DFT results

At the PBE level, a Ta-for-Mo substitution in tetragonal MoWO6 [P4mm] (1-in-4 replacement) shows a substitution energy of -1.39 eV. At the SevenNet-0+D3(BJ) (machine-learned potential) level, a Sn-for-Bi substitution in demicheleite-(Br) (bismuth thiobromide) (1-in-8 replacement) shows a substitution energy of 0.08 eV.